formula, space group, functional, volume [Å3/atom]
NbTlF3, Pm-3m, DFT-r2SCAN, 16.7